{"compound": "tetragonal V2CrCN2", "space_group": "#139", "method": "PET-OMat-S (machine-learned potential)", "remark": "not the ground state", "polycrystalline shear modulus in the Voigt-Reuss-Hill approximation [GPa]": 136.9, "E_VRH [GPa]": 350.3, "stiffness matrix element C11 [GPa]": 487.0, "stiffness matrix element C12 [GPa]": 246.9, "stiffness matrix element C13 [GPa]": 143.6, "stiffness matrix element C33 [GPa]": 384.1}